Calculated properties

- Ti2Nb2WRu3 in #107: MS-PBEl (remark: doubtful: it includes the strain energy of another functional's geometry) energy difference ΔE with respect to the P4mm arrangement having 17% dissimilar-atom pairs -19.18 meV atom⁻¹